{"compound": "2H-MoSe₂", "system": "B substituting for Se", "method": "HSE06", "spectral width of the emission at T = 300 K (e⁻ capture, initial q = 0) [eV]": 0.18}
{"compound": "AlN", "system": "C substituting for Al", "method": "DD-RSH-CAM", "remark": "a charge may not be stable; this method missed its lab check on levels", "PL band width W(300 K) for hole capture by the 0 state [eV]": 0.82}